First-principles data

The (1 0 0) facet of Zr-Pt-Ni compound Zr₂PtNi₂ in P4/mbm, #127 (6.9 Å thick) was studied in PBEsol, where its surface energy equals 2.27 J/m2.
The (101̄0) facet of scandium iridium oxide Sc₃IrO in R3̄c, #167 (3.5 Å thick) was studied in r2SCAN+D3(BJ)-ATM (remark: doubtful: it includes the strain energy of another functional's geometry), where its surface energy equals 1.48 J/m2.
Y₂SiS (1 1 0) in I4₁/amd, #141 (9.9 Å thick) was studied in r2SCAN+SOC, where its surface energy equals 1.47 J/m2.
Within vdW-DF3-opt2, the (0 0 1) facet of zirconium oxide Zr₂O in P4₂/mnm, #136 (8.1 Å thick) (remark: doubtful: it includes the strain energy of another functional's geometry) is found to have a surface energy of 2.00 J/m2.
Within optPBE-vdW, the (1 0 0) facet of strontium manganese carbide SrMn₂C₂ in I4/mmm, #139 (5.3 Å thick) (remark: doubtful: it includes the strain energy of another functional's geometry) is found to have a surface energy of 1.79 J/m2.
Within LDA, PbCd₂SeTe₂ (0 1 0) in Cm, #8 (11.3 Å thick) (remark: doubtful: it includes the strain energy of another functional's geometry) is found to have a surface energy of 0.31 J/m2.
Within SG4, the (1 0 0) facet of Ba-Pt-Zn compound BaPtZn₃ in I4mm, #107 (8.8 Å thick) (remark: doubtful: it includes the strain energy of another functional's geometry) is found to have a surface energy of 0.66 J/m2.
The (10-11) surface of Pt2B in P63/mmc (4.9 Å film) was studied in HSE06 (remark: doubtful: it includes the strain energy of another functional's geometry), where its surface energy equals 1.09 J/m2.